DFT results

diffusion of the interstitial F along the coincidence interface of tetragonal MoSi2(110) with Si-terminated 3C-SiC(111), 4:9 supercell match, relative rotation 0.1°, with the strain (-2% and -2.3%) applied to SiC by DFT (PBEsol) (remark: the same calculation in r2SCAN missed its lab check; an idealized interface) → ΔE_seg (reference: same defect in bulk MoSi₂, negative = segregation favored) -4.46 eV